Calculated properties

| formula | symmetry | system | method | remark | result |
|---|---|---|---|---|---|
| Y3InS6 | Pnnm | - | r2SCAN | - | highest phonon frequency 399 cm-1; highest longitudinal phonon frequency at gamma 399 cm-1; mean phonon frequency 196 cm-1; Debye temperature of the mean phonon frequency 376 K; widest phonon gap 21 cm-1; zero point energy 36.4 meV/atom |
| KYO2 | R-3m | n-type carriers | HSE06+SOC | - | highest power factor over relaxation time (300 K) 12 ×10¹⁰ W/(m K² s); highest power factor over relaxation time (600 K) 35 ×10¹⁰ W/(m K² s); highest power factor over relaxation time (900 K) 66 ×10¹⁰ W/(m K² s) |
| Ba(BrO3)2 | C2/c | - | r2SCAN | - | isochoric specific heat at 298 K 0.443 J/(g K) |
| CoCr2Se3S | Cm | - | r2SCAN | - | highest phonon frequency 345 cm-1; highest longitudinal phonon frequency at gamma 341 cm-1; mean phonon frequency 189 cm-1; Debye temperature of the mean phonon frequency 363 K; widest phonon gap 22 cm-1; zero point energy 35.1 meV/atom |
| YBO3 | P-1 | - | r2SCAN | - | mean on site force constant (Y) 229 N/m; mean on site force constant (B) 629 N/m; mean on site force constant (O) 322 N/m |
| OsGe2 | C2/m | - | r²SCAN+SOC | The undoped crystal's own electrons and holes change the coefficient by 10 μV/K or more up to 10²⁰ per cm³ at 300 K, up to 10²⁰ at 600 K and up to 10²¹ at 900 K, and the second set's often at heavier doping and lower temperature too. Those values hang on the overlap, and on giving electrons and holes the same relaxation time. HSE06 gives these bands a gap of 0.22 eV | undoped conductivity over relaxation time (300 K) 8.6 ×10¹⁸ per Ω m s; undoped conductivity over relaxation time (600 K) 15 ×10¹⁸ per Ω m s; undoped conductivity over relaxation time (900 K) 23 ×10¹⁸ per Ω m s |
| RuSi4P4 | P1 | n-type carriers | HSE06+SOC | - | highest power factor over relaxation time (with a coefficient of at least 100 microvolt per K, 300 K) 11 ×10¹⁰ W/(m K² s) |
| Cs3Er2I9 | P63/mmc | - | r²SCAN+rVV10 | - | mean on site force constant (Cs) 11 N/m; mean on site force constant (Er) 128 N/m; mean on site force constant (I) 49 N/m |